Calculated properties

| Crystal | Symmetry | System | Functional | Scalar surface stress ½ Tr f (positive if tensile) [N/m] |
|---|---|---|---|---|
| YNi2B2C | I4/mmm | (101) surface, ending in half a plane of Y over Ni | r2SCAN | 1.0 |
| double hexagonal close-packed La | - | (10$\bar{1}$0) surface plane, outermost layer a half layer of La, subsurface La | r2SCAN | 0.6 |
| BaC8 | Fddd | (001) surface, ending in half a plane of Ba over 8 C | r2SCAN | 1.1 |
| Cu$_2$ZnSiTe$_2$S$_2$ | C2 | (100) surface plane, outermost layer a half layer of Cu, subsurface Te | r2SCAN | -0.1 |